Within SevenNet-0+D3(BJ) (machine-learned potential), monoclinic Bi2Te3 (space group Cm) is found to have a single-crystal elastic constant C44 of 8.81 GPa and a ν_VRH of 0.374.

Within MACE-MPA-0 (machine-learned potential), neutral antisite Sb on the Sc sublattice (SbSc) (site 2 of 2) in hexagonal Sc4C2SbTe (space group P-6m2) (pure-element reservoirs, 32-atom supercell) is found to have a ΔEf of 3.05 eV.

Neutral antisite Ni on the Pt sublattice (NiPt) (next to 12 Ni) in monoclinic MnPt3Ni8 (space group P2/m) (pure-element reservoirs, 24-atom supercell) was studied in HSE06 (remark: doubtful: it includes the strain energy of another functional's geometry), where its ΔEf equals 0.38 eV.

Neutral O in an interstitial position (O_i) in trigonal TiMo3S7Te (space group P3m1) (36-atom supercell) was studied in r2SCAN+rVV10 (remark: doubtful: the average over energy may be far from the value at the Fermi level itself, and can even change the other way), where its electronic DOS in a window of about ±0.4 eV centered on the Fermi energy equals 0.142 states/eV per atom.

Within HISS, a freestanding sheet of Sc2Se3 is found to have an EA of 4.62 eV.

Within PBEsol, TiV5Mo2 (space group I4/mmm) is found to have an electronic DOS in a window of about ±0.4 eV centered on the Fermi energy of 1.412 states/eV per atom.

Within PBEsol, a (010)-oriented monoclinic Ag3Al5 surface (space group Cm) (film 4.4 angstroms in thickness) is found to have an E_surf of 1.09 J m-2.

Within MACE-MPA-0 (machine-learned potential), rhombohedral Rh4Co (space group R-3m) is found to have an incompressibility of 263 GPa.

A thin (10-11)-oriented layer of Cr2Rh2C (thickness ≈ 9 Å, indices referred to the ordered cell, Mo substituted for the outermost Cr) was studied in HSE06, where its computed energy gap equals 0.00 eV.

a (100)-oriented orthorhombic YPdAs surface (space group Pnma) (film 10.4 angstroms in thickness) was studied in r2SCAN, where its work function equals 2.51 eV.

trigonal Ag2Cu7 (space group P-31m) was studied in HSE06 (remark: doubtful: it includes the strain energy of another functional's geometry), where its formation enthalpy equals 0.08 eV per atom.

La3Al3Ga (space group Imm2) was studied in PET-MAD-S 1.6 (machine-learned potential) (remark: doubtful: it relaxed to a cell whose proportions differ from the given one's by over 8%), where its atomic volume equals 26.8 Å^3/atom.